We ran r²SCAN on Hf6Sn2C (Fm-3m) and found that its elastic constant (C11) is 177 GPa, its elastic constant (C12) is 116 GPa and its elastic constant (C44) is 85.5 GPa.
We ran r²SCAN on CuCdGaS3 (Cm) and found that its elastic constant (C44) is 35.3 GPa, its elastic constant (C55) is 31.5 GPa, its elastic constant (C66) is 18.4 GPa, its elastic constant (C15) is -3.5 GPa, its elastic constant (C25) is -8.9 GPa and its elastic constant (C35) is 14.1 GPa.
We ran r²SCAN+rVV10 on C6H2KN3O7 (P21/m) and found that its elastic constant (C11) is 26.5 GPa, its elastic constant (C12) is 18.3 GPa, its elastic constant (C13) is 23.4 GPa, its elastic constant (C22) is 66.9 GPa, its elastic constant (C23) is 10.6 GPa and its elastic constant (C33) is 32.6 GPa.
When LaCoAsO6 (C2) is calculated with r²SCAN+U, the elastic constant (C11) is 302 GPa, the elastic constant (C12) is 131 GPa, the elastic constant (C13) is 105 GPa, the elastic constant (C22) is 296 GPa, the elastic constant (C23) is 101 GPa and the elastic constant (C33) is 229 GPa.
When Ba2Sr2PdAu2 (C2/m) is calculated with r²SCAN, the elastic constant (C46) is -2.7 GPa.
When Ca8Mg2Ag (C2/m) is calculated with r²SCAN, the elastic constant (C11) is 31.4 GPa, the elastic constant (C12) is 14.0 GPa, the elastic constant (C13) is 19.0 GPa, the elastic constant (C22) is 37.0 GPa, the elastic constant (C23) is 15.4 GPa and the elastic constant (C33) is 34.1 GPa.
When alpha-PbO2-type MgF2 is calculated with r²SCAN, the elastic constant (C11) is 137 GPa, the elastic constant (C12) is 82.5 GPa, the elastic constant (C13) is 74.7 GPa, the elastic constant (C22) is 166 GPa, the elastic constant (C23) is 59.3 GPa and the elastic constant (C33) is 180 GPa.
When C19H20O4 (P1) is calculated with r²SCAN+rVV10, the elastic constant (C11) is 18.8 GPa, the elastic constant (C12) is 7.4 GPa, the elastic constant (C13) is 7.8 GPa, the elastic constant (C22) is 27.0 GPa, the elastic constant (C23) is 13.1 GPa and the elastic constant (C33) is 25.2 GPa.
We ran r²SCAN on RhSiTe (P21/c) and found that its elastic constant (C46) is -22.3 GPa.
We ran r²SCAN on double perovskite Sr2YBiO6 and found that its elastic constant (C46) is 3.6 GPa.
When MgIrO4 (P21/c) is calculated with r²SCAN, the elastic constant (C11) is 243 GPa, the elastic constant (C12) is 139 GPa, the elastic constant (C13) is 98.2 GPa, the elastic constant (C22) is 215 GPa, the elastic constant (C23) is 139 GPa and the elastic constant (C33) is 302 GPa.
We ran r²SCAN on Ca2ZrIr4Ge3 (P-4m2) and found that its elastic constant (C11) is 196 GPa, its elastic constant (C12) is 114 GPa, its elastic constant (C13) is 105 GPa, its elastic constant (C33) is 237 GPa, its elastic constant (C44) is 47.6 GPa and its elastic constant (C66) is 83.2 GPa.